First-principles data

GGA-PBEsol run on rhombohedral Co3Ag3Cu [R3m] finished: density of states within about 0.4 eV of the Fermi energy = 0.775 states/eV per atom, spin polarization near the Fermi level = -60.85 %, maximum local spin moment = 1.763 μB
HSE run on monoclinic CoPdAs6 [C2/m], Ge replacing As (site 3 of 4), substituted fraction x = 1/24 finished: density of states within about 0.4 eV of the Fermi energy = 0.265 states/eV per atom
BEEF-vdW run on tetragonal ordered Ta2Ge0.5Si0.5 [P4/mcc] finished: density of states within about 0.4 eV of the Fermi energy = 0.592 states/eV per atom
MS-PBEl run on Au5AgGa2 [I4/mcm], neutral Au vacancy (6-fold site), 32-atom cell finished: density of states within about 0.4 eV of the Fermi energy = 0.271 states/eV per atom
r2SCAN+rVV10 run on orthorhombic Ba2Pt4Ga3Sb [C222], neutral Sb-on-Pt antisite (site 1 of 3), periodic cell with 30 atoms finished: density of states within about 0.4 eV of the Fermi energy = 0.386 states/eV per atom
r²SCAN run on orthorhombic Ba3SrMg4Ag4 [Amm2] finished: density of states within about 0.4 eV of the Fermi energy = 0.675 states/eV per atom, BaMgAg–SrMgAg mixing energy (I4/mmm endmembers as reference) = 0.413 meV per atom
mBEEF run on cubic Ta7Mo [Im-3m], neutral vacancy on the Ta sublattice (next to 2 Mo and 6 Ta), periodic cell with 32 atoms finished: density of states within about 0.4 eV of the Fermi energy = 1.076 states/eV per atom
r²SCAN run on D022 VAl3 [I4/mmm], Au substituting for V, 11.1% Au finished: density of states within about 0.4 eV of the Fermi energy = 0.273 states/eV per atom
HSE12 run on tetragonal Sr2PdCu4Sb3 [P-4m2], neutral Sr interstitial, periodic cell with 30 atoms finished: density of states within about 0.4 eV of the Fermi energy = 0.183 states/eV per atom
r²SCAN run on PtAlO4 [I41md], neutral Al vacancy, 24-atom cell finished: density of states within about 0.4 eV of the Fermi energy = 0.594 states/eV per atom
HSE run on monoclinic Y3Ru3Ga8 [C2/m] finished: density of states within about 0.4 eV of the Fermi energy = 0.384 states/eV per atom
AM05 run on Mg4La3Sc [P4/mmm], neutral Mg vacancy (9-fold site), 32-atom cell finished: density of states within about 0.4 eV of the Fermi energy = 1.141 states/eV per atom
r2SCAN+rVV10 run on hexagonal Mg2Ni3In3 [P6_3/mcm], neutral Ni-on-Mg antisite, periodic cell with 32 atoms finished: density of states within about 0.4 eV of the Fermi energy = 0.482 states/eV per atom
HSE12s run on TiMo3N4 [P63/mmc], O substituting for N (next to 6 Mo), 1 in 16 finished: density of states within about 0.4 eV of the Fermi energy = 0.407 states/eV per atom
r²SCAN run on tetragonal TaPtZn2 [P4mm] finished: density of states within about 0.4 eV of the Fermi energy = 0.331 states/eV per atom
HSE03 run on Mo7Cr [R-3m], neutral Mo vacancy (site 1 of 3), 32-atom cell finished: density of states within about 0.4 eV of the Fermi energy = 0.520 states/eV per atom